[DFT (PBEsol)] ordered Ga0.5Al0.5P0.5Sb0.5 (space group R3m): hole mass (harmonic mean over directions) = 0.147 m_e
[DFT (PBEsol)] BaSrHfSnO6 (space group P42/mmc), -3% biaxial strain in the (001) plane (remark: doubtful): hole mass (harmonic mean over directions) = 1.129 m_e
[MS2] Ga2AlP2As (space group P3m1): hole mass (harmonic mean over directions) = 0.218 m_e
[DFT (PBE)] w-BN: hole mass (harmonic mean over directions) = 0.696 m_e
[mBJ] c-ZrO2: hole mass (harmonic mean over directions) = 0.754 m_e
[DFT (PBE)] TiSiC2 (space group P63mc), +3% biaxial strain in the (0001) plane, other dimensions held (remark: doubtful): hole mass (harmonic mean over directions) = 0.922 m_e
[RPBE] GaYSc3N5 (space group R3m): hole mass (harmonic mean over directions) = 0.577 m_e
[DFT (PBE)] Bi2Al4O9 (space group Pbam), -2% biaxial strain in the (001) plane: hole mass (harmonic mean over directions) = 2.060 m_e, energy relative to the unstrained cell = 7.194 meV/atom, mean in-plane stress, positive in tension = -4.784 GPa